Within optB88-vdW//r²SCAN+rVV10, tricarbonyl(trimethylenemethane)ruthenium adsorbed on a full inhibitor layer of butyltrihydroxysilane (bound by Si(nBu)(OH)3 + H* → SiC4H11O2* + H2O; 2.8 per nm²) on amorphous SiO$_{2}$ with 4.1×10¹⁴ OH/cm² (lateral cell area: 1.45 nm²) (remark: not checked against measurements; one patch of a glass that a learned potential made; the slab has a lower form) is found to have a molecular ΔE$_{ads}$ (negative for binding) of -0.91 eV.
Within RPBE//rev-vdW-DF2, MoI$_{4}$* dissociation to MoI$_{3}$* and I* on Mo/Si-terminated t-MoSi$_{2}$(110) (remark: the saddle has no imaginary mode on a rigid slab) is found to have an activation energy from the adsorbed reactant of 0.50 eV and an E$_{TS}$ − E(gas-phase reactant) of -3.32 eV.
Within rev-vdW-DF2, the reaction NH3* → NH2* + H* on Si-terminated PtSi(011) (axes b < a < c) (remark: not checked against measurements) is found to have a ΔE of reaction with adsorbates at infinite separation of -0.60 eV.
CHNH(ads) on Ru(10-15) was studied in r²SCAN+rVV10//rev-vdW-DF2 (remark: the same calculation in rev-vdW-DF2 missed its lab check), where its formation energy relative to CH$_{4}$(g), NH$_{3}$(g) and H$_{2}$(g) equals 0.32 eV.
Within LAK + Boltzmann transport with a constant mean free path, ScCu$_{4}$In intermetallic in F-43m (r2SCAN lattice parameters and atomic positions) (remark: not checked against measurements) is found to have a Δρ$_{⊥}$/ρ$_{0}$ (orbital, averaged over three axes, Bλ = 100 T·nm) of 3.0 %, a Δρ$_{⊥}$/ρ$_{0}$ (orbital, averaged over three axes, Bλ = 1000 T·nm) of 170 %, a relative resistivity change from orbital motion in a longitudinal magnetic field, averaged over three axes at Bℓ = 100 T nm of 0.23 % and a relative resistivity change from orbital motion in a longitudinal magnetic field, averaged over three axes at Bℓ = 1000 T nm of 3.5 %.
Within LAK on r²SCAN geometries, an O atom (bonded to 1 In and 3 Zn; 3.14 Å from the defect) at interstitial H (charge -1; as H on metal; nearest metals In at 1.8 Å, In at 2.0 Å, Zn at 3.0 Å, Zn at 3.0 Å and Zn at 3.2 Å) in a-In–Ga–Zn–O with cation ratio In:Ga:Zn = 1:1:4 (remark: such values missed their lab check; a learned potential made the glass; usually not the lowest form at this charge; includes a lasting rearrangement of the glass) is found to have a ¹⁷O quadrupolar coupling constant C_Q of 1.70 MHz.
Within ωB97M-V//ωB97X-D3(BJ), the gas-phase dissociation SiBrI3⁻ → SiBrI2 + I⁻ (remark: not checked against measurements) is found to have a dissociation energy at 0 K of 1.62 eV.
Ti(NMe2)4 adsorbed on Si(100)-(2×1), with one OH and one H on each dimer, and every OH on the same side of the row (adsorbed without dissociation, 0.85/nm²) was studied in r²SCAN+rVV10, where its d$_{min}$(H···N) for O-H···N hydrogen bonds donated by the surface equals 1.76 Å, its largest change in titanium-nitrogen bond length on adsorption equals 0.043 Å and its largest change in carbon-nitrogen bond length on adsorption equals 0.015 Å.
P21/c-phase HfO$_{2}$ with 12.5% of cation sites Al, 6.25% of cation sites Ge and 3.12% of O sites vacant to compensate charge (fully relaxed Hf$_{26}$Al$_{4}$Ge$_{2}$O$_{62}$ supercell, one special quasi-random structure) was studied in r²SCAN+rVV10 (remark: not checked against measurements), where its shortest pseudocubic lattice parameter equals 5.064 Å, its intermediate edge length of the pseudocubic cell equals 5.081 Å and its max(a$_{pc}$, b$_{pc}$, c$_{pc}$) equals 5.259 Å.
rs-AlN doped with 12.5 cat.% Be and compensated by V_N on 4.17% of the N sites (fully relaxed Al$_{42}$Be$_{6}$N$_{46}$ supercell, one special quasi-random structure) was studied in LDA (remark: the same calculation in r2SCAN+rVV10 missed its lab check), where its total energy relative to the wurtzite structure equals 223.6 meV per formula unit.
A B$_\text{i}$ center in fcc copper (ground-state configuration along the migration path) was studied in PBEsol (remark: this method missed its lab check), where its principal value of the isotropic elastic dipole tensor, P (positive = expansive) equals 10.2 eV.
HfCl4 adsorbed on a full inhibitor layer of acetic acid (bound by AcOH + OH* → C2H3O2* + H2O; 5.6 per nm²), less one molecule per cell, on Cu2O(100) with 5.6 bridging OH per nm² (a model of copper's native oxide) (1.43 nm² cell) was studied in optB88-vdW//r²SCAN+rVV10 (remark: not checked against measurements; includes a rearrangement of the surface), where its molecular ΔE$_{ads}$ (negative for binding) equals -1.61 eV.
Within one-shot HSE06 on r²SCAN+rVV10 orbitals and geometries, free-standing wz-AlN(0001) (bulk space group P6_3mc, thickness of 2 cation layers) (2×2 in-plane cell, positive termination decorated with F⁻ and negative termination with H⁺, 3 of each per 33 Å²) (remark: not checked against measurements) is found to have a surface energy per unit area (mean of both faces, relative to the crystal and free HF at 0 K) of -0.1 J m⁻² and a ΔE vs. bulk WZ (P63mc) + free HF at 0 K of -43.4 meV per cation.
Within PBEsol, H at the Σ9 (114)[1-10] symmetric tilt grain boundary in bcc Mo (1.19 solute atoms per nm²) (remark: the same calculation in r2SCAN missed its lab check) is found to have a segregation energy at the most stable site, relative to the most stable site in bulk Mo (negative = bound) of -0.96 eV.
the second transition state in the aqueous cleavage of the In-Sb bond of InCl2(H2O)-SbH2 (a cluster model of InSb) by water (3 further explicit waters, in pure water, hydrolysis; at this point: In-Sb breaks) was studied in ωB97M-V/SMD//B3LYP-D4, where its In–Sb(leaving group) Wiberg bond index equals 0.22, its IAO-derived charge of the indium center equals 1.26 e and its IAO charge q(Sb) of the leaving atom equals 0.41 e.
Cu interstitial at the (111) coherent twin boundary in indium phosphide in F-43m (rotational twin, q = +1, referenced to its lowest-energy bulk site on the polar fault's low-energy side) was studied in PBEsol on rescaled r²SCAN geometries (VASP) (remark: not checked against measurements; uncertain by about 0.005 eV from the potential step across the fault), where its defect site energy at a distance of 1.3 Å from the central plane of the fault in the cation-face direction (coordination: 3 P) equals 0.001 eV.
Within HSE06 on r²SCAN geometries, an O atom (bonded to 3 In and 1 Ga; 2.52 Å from the defect) at interstitial H (charge -1; as a hydroxyl; nearest metals Ga at 2.5 Å, Ga at 2.5 Å, In at 2.5 Å, In at 2.6 Å and In at 2.7 Å) in amorphous In-Ga oxide (In:Ga = 3:1) (remark: such values missed their lab check; a learned potential made the glass; metals trap two of the electrons, and in HSE06 such forms are almost never as stable as charge +1) is found to have a ¹⁷O quadrupolar coupling constant C_Q of -2.10 MHz.
a substrate-free Hf$_{0.5}$Zr$_{0.5}$O$_{2}$ film with a thickness of 6 cation layers, cut parallel to the (001) plane of the polar Pca21 crystal (polar axis c, Hf and Zr in alternate planes, 1×2 cell, with 2 × (OH⁻ added on the positive face and H⁺ added on the negative face), doped with 2 N for O and 1 O vacancy per 53 Å² cell, dopants in the outermost cation layer at the polarization's positive face) was studied in r²SCAN+rVV10 (remark: not checked against measurements; includes a lasting rearrangement of the host; sensitive to the arrangement of H), where its vacuum-level offset of the doped film minus that of the undoped film (positively polarized surface relative to negatively polarized surface) equals 0.36 eV.
loss of one F atom from adsorbed AlH$_{2}$F to the surface, forming AlH$_{2}$* and F*, on Al-terminated RuAl(100) was studied in harmonic transition-state theory on optB88-vdW//rev-vdW-DF2 (remark: the same calculation in rev-vdW-DF2 missed its lab check on barriers), where its base-10 logarithm of the forward reaction rate constant in s⁻¹ at 200 °C equals 5.0, its base-10 logarithm of the forward reaction rate constant in s⁻¹ at 300 °C equals 6.4, its base-10 logarithm of the forward reaction rate constant in s⁻¹ at 400 °C equals 7.4, its log₁₀(k_−1/s⁻¹), reverse step, per site with θ = 1 for each reacting adsorbate, T = 300 °C equals 8.3 and its log10 of the reactive sticking coefficient at 300 °C equals 0.0.
The band of the O-H stretch of hydrogen-bonded OH bonded to two Hf (3 modes per cell) at the reacting site before the step O-H* + HfI4 → O-HfI3* + HI on hydroxylated monoclinic HfO$_{2}$(-111) with terminal and bridging OH densities of 2.3 and 2.3 nm⁻² respectively (lateral cell size 1.3 nm²) was studied in r²SCAN+rVV10, where its mean bond distance of the stretching bonds equals 0.997 Å, its Cartesian spring constant between the bonded atoms along the internuclear axis equals 34.0 eV/Å² and its hydrogen-bonded H···O separation equals 1.73 Å.
Within HSE06, gadolinium-doped wurtzite GaN (41.7% of cation sites) (stress-free, Ga$_{28}$Gd$_{20}$N$_{48}$ SQS supercell, one configuration, monodomain) (remark: not checked against measurements) is found to have an elastic constant C$_{11}$ of 204 GPa, an elastic constant C$_{12}$ of 109 GPa, an elastic constant C$_{13}$ of 111 GPa, an elastic constant C$_{33}$ of 196 GPa and an elastic constant C$_{44}$ of 54 GPa.
Within r²SCAN + Landauer transport, the Ir/S/Ir sandwich with fcc (111) leads and an S coverage of 3.5 atoms/nm² (from the lower lead upward, close-packed rows aligned, the leads mutually twinned) (remark: this method missed its lab check on sharp joins of pure metals; an idealized interface) is found to have a resistance-area product of 0.493 fΩ m², a mean electron reflectance of 48.3 % and a G/A (Landauer) of 0.9798 ×10¹⁵ S/m².
An O atom (bonded to 1 In, 1 Ga and 1 Zn at 1.81 to 2.08 Å) in low-density a-InGaZnO$_{4}$ (ρ = 5.24 g/cm³) (sample 8, generated by quenching, no defect introduced) was studied in r²SCAN with semicore states (remark: such values missed their lab check; a learned potential made the glass), where its ¹⁷O quadrupolar coupling constant C_Q equals 5.21 MHz.
InGaZnO4 (R3m) with Zr on 25% of the Ga sites (3.1×10²¹ cm⁻³) (crystal with Ga and Zn in separate layers, periodic array of neutral dopants, at the undoped r2SCAN lattice, no spin-orbit coupling) was studied in HSE06 on r²SCAN geometries (remark: not checked against measurements), where its no. of mobile electrons per dopant atom equals 1 and its theoretical undoped host band gap equals 2.996 eV.
the gas-phase abstraction TiCpCl3 + SiH3 → TiCpCl2 + SiH3Cl was studied in ωB97X-D3(BJ), where its entropy change from separated reactants to the transition state on the doublet potential energy surface at 298 K and 1 bar equals -156.6 J/(mol K) and its ZPE(TS) − ΣZPE(isolated reactants) for the doublet path equals 3.4 kJ/mol.
Within PBE0-D3(BJ)//ωB97X-D3(BJ), gaseous TaS (name: tantalum monosulfide) (remark: not checked against measurements; includes a large, rough spin-orbit shift) is found to have an anion vertical electron detachment energy (VEDE) of 1.36 eV.
the elementary step CH$_{3}$I* + * → CH$_{3}$* + I* on Co(0001) was studied in harmonic transition-state theory on rev-vdW-DF2 (remark: this method missed its lab check on barriers), where its base-10 logarithm of the forward reaction rate constant in s⁻¹ at 200 °C equals 10.0, its base-10 logarithm of the forward reaction rate constant in s⁻¹ at 300 °C equals 10.8, its base-10 logarithm of the forward reaction rate constant in s⁻¹ at 400 °C equals 11.3, its log₁₀(k_−1/s⁻¹), reverse step, per site with θ = 1 for each reacting adsorbate, T = 300 °C equals -2.9 and its log10 of the reactive sticking coefficient at 300 °C equals 0.0.
Within r²SCAN+rVV10, one H2 molecule in amorphous porous organosilicate (SiCOH) with a 2:3 molar ratio of methyl groups to silicon (Si$_{27}$C$_{18}$O$_{45}$H$_{54}$ structural model) (one amorphous cell, at the diffusion path's bottleneck, nearest atom 1.94 Å from its center in the gas-free matrix, minimum penetrant–matrix distance H–H 2.32 Å) (remark: not checked against measurements; the glass is a bond-switching model; one of the path's saddles is unconfirmed, so the barrier may be too low) is found to have an overall permeation barrier along the optimal minimum-energy path (MEP) through the glass, referenced to the isolated gas species of 0.01 eV, an overall diffusion barrier along the optimal minimum-energy path (MEP) through the glass, referenced to the lowest-energy site of 0.09 eV and a ΔZPE (permeation barrier) of 0.05 eV.
CaCu5-type LaCu$_{5}$ (r2SCAN lattice parameters and atomic positions) was studied in HSE06, where its mean Fermi velocity v$_{F}$ equals 6.18 ×10⁵ m/s.
Within r2SCAN, wurtzite GaN with Ca on 12.5% of the cation sites and Sn on 12.5% of the cation sites (stress-free, one quasi-random Ga36Ca6Sn6N48 cell) (remark: not checked against measurements) is found to have an a-axis lattice constant of 3.303 Å and a lattice constant c of 5.311 Å.
Within optB88-vdW//rev-vdW-DF2, the reaction SiH2I2* → SiH2I* + I* on Ni/Si-terminated NiSi(111) precovered with 2.6 Si per nm² (1.16 nm² cell) (remark: the same calculation in rev-vdW-DF2 missed its lab check on clean surfaces' barriers) is found to have an activation energy from the adsorbed reactant of 0.46 eV, a reverse barrier height, E$_{b}$,rev, from products at infinite separation on the surface of 1.34 eV and an E$_{TS}$ − E(gas-phase reactant) of -0.26 eV.
the gas-phase reaction Mo(CH2CHCH2)4 → MoH(CH2CHCH2)3 + CH2CCH2 was studied in ωB97M(2)//PBE0-D3(BJ) (remark: not checked against measurements), where its reaction enthalpy at 298 K equals 228.0 kJ/mol.